First-principles data

WPdNi2 [I-4m2] was studied in DFT (PBEsol), where its volume equals 12.6 Å³/atom. WSi2C3 [Imm2] (uniaxially strained by +0.75% along [001]) was studied in BEEF-vdW, where its volume equals 11.4 Å³/atom. In3NPSb [Cm] was studied in DFT (PBEsol), where its volume equals 24.4 Å³/atom. Within SCAN+rVV10, GaAl2P3 [Imm2] is found to have a volume of 20.3 Å³/atom. ZrW3O8 [P1] was studied in PET-MAD-S 1.6 (machine-learned potential), where its volume equals 10.6 Å³/atom. Within DFT (PBEsol), InAlPSb [Pmm2] (at a pressure of 2 GPa) is found to have a volume of 26.1 Å³/atom. Lu3O4Br [P4/mmm] was studied in MACE-MPA-0 (machine-learned potential), where its volume equals 16.0 Å³/atom. Within DFT (PBEsol), ordered In0.6Ga0.4Sb [R3m] is found to have a volume of 32.2 Å³/atom. Within DFT (r2SCAN), LaYBiTe [Cm] is found to have a volume of 33.0 Å³/atom. InAl3As3Sb [P3m1] was studied in LAK, where its volume equals 26.8 Å³/atom. ZrCu5Ga [P4/mmm] was studied in DFT (PBEsol), where its volume equals 14.3 Å³/atom. Within DFT (PBEsol), PdCo2Sn4 [R-3m] is found to have a volume of 18.5 Å³/atom.